According to r2SCAN+rVV10, ScTiFe<sub>4</sub> intermetallic [F-43m] (remark: doubtful) has a formation energy of -0.22 eV per atom.

According to HISS, AlCoRhNi intermetallic [Pmmm] (remark: doubtful) has a highest zone-centre vibration of the computed cell of 333.7 cm⁻¹.

According to DFT-HSE06, the cesium potassium indium chloride CsKIn<sub>2</sub>Cl<sub>6</sub> [R3] has a calculated band gap of 2.79 eV.

At the DFT-HSE06 level, antiperovskite Mn<sub>3</sub>NPt [Pm-3m] (remark: not the ground state) shows a net magnetic moment of 2.42 μB per atom.

At the DFT-PBEsol level, Ti2VCN2 [I4/mmm] (on the lattice of Ti2HfCN2) shows a mean distance to the nearest neighbour of 2.120 Å and a mean distance from the V site to its 6 nearest neighbours of 2.177 Å.

According to DFT-r2SCAN, H<sub>6</sub>K<sub>2</sub>O<sub>6</sub>Pb [R-3] has a volume of 10.9 Å³ per atom.

According to DFT-HSE06, AsCu<sub>2</sub>SiSr [I4mm] (remark: without LO-TO splitting) has a highest zone-center phonon frequency of 334 cm⁻¹.

At the DFT-HSE06 level, Al<sub>2</sub>As<sub>3</sub>B [I-4m2] shows a calculated band gap of 1.56 eV.

At the DFT (LDA) level, GePb2Te3 [P-3m1] (at 6 GPa) shows a volume of 27.1 Å³ per atom.

At the PET-OMat-S (machine-learned potential) level, Mg<sub>3</sub>N<sub>2</sub> (trimagnesium dinitride) [R-3c] (4 GPa) shows a volume of 11.9 Å³ per atom.

According to DFT-r2SCAN, Ga<sub>3</sub>Rh<sub>3</sub>Ti<sub>3</sub>VW<sub>2</sub> [Imm2] (remark: not the ground state) has a net magnetic moment of 0.54 μB per atom.

According to DFT-HSE06, Hf<sub>4</sub>NiCu intermetallic [P4/mmm] has a calculated band gap of 0.00 eV.

At the DFT (LDA) level, NbW<sub>3</sub> intermetallic [P4/mmm] shows a density of states within about 0.2 eV of the Fermi level of 0.410 states/eV per atom and a mean Fermi velocity of 7.817 10⁵ m/s.

According to PET-MAD-S 1.6 (machine-learned potential), beta-tellurium(VI) oxide (+1.6% (10-10) biaxial strain) has an energy relative to the unstrained cell of 5.331 meV/atom and a mean in-plane stress, positive in tension of 4.537 GPa.

According to PBEsol+D3(BJ), the indium gallium aluminum arsenide InGa<sub>2</sub>Al<sub>3</sub>As<sub>6</sub> [P3m1] (+1.5% (0001) biaxial strain) has a volume of 23.5 Å³ per atom.

At the optB86b-vdW level, Sc<sub>2</sub>TiGa intermetallic [P4/mmm] (lattice fixed to that of Sc<sub>2</sub>HfGa) shows a density of states within about 0.2 eV of the Fermi level of 1.040 states/eV per atom and a mean Fermi velocity of 2.653 10⁵ m/s.

According to DFT-PBEsol, Mg3ZrIr4 [P4/mmm] has a volume of 15.3 Å³ per atom.

At the DFT-PBEsol level, the manganese iron silicide Mn<sub>2</sub>FeSi<sub>3</sub> [Cmmm] shows a density of states within about 0.4 eV of the Fermi level of 0.643 states/eV per atom, a spin polarisation near the Fermi level of -1.28 %, a highest zone-centre vibration of the computed cell of 478.4 cm⁻¹ and a largest spin moment on one atom of 1.662 μB.

According to DFT-PBEsol, CSiV<sub>2</sub> [Pmn2<sub>1</sub>] has a volume of 11.3 Å³ per atom.

At the SevenNet-0 (machine-learned potential) level, the cesium rubidium cadmium fluoride Cs<sub>2</sub>RbCdF<sub>6</sub> [C2/m] (remark: without LO-TO splitting) shows a highest zone-center phonon frequency of 337 cm⁻¹.

According to DFT-r2SCAN, the silver mercury gallium telluride AgHg<sub>2</sub>GaTe<sub>4</sub> [I-42m] (+2.4% (001) biaxial strain) has a volume of 33.5 Å³ per atom.

According to DFT-PBEsol, Ba3Ga2O6 [I4/mmm] has a formation energy of -2.40 eV per atom.

According to DFT-PBEsol, the scandium aluminum boride ScAl<sub>2</sub>B<sub>6</sub> [P6/mmm] has a calculated band gap of 0.00 eV.

At the DFT-r2SCAN level, B<sub>2</sub>Ba<sub>2</sub>CaS<sub>2</sub>Se<sub>4</sub> [P-1] shows a static dielectric constant of 12.4.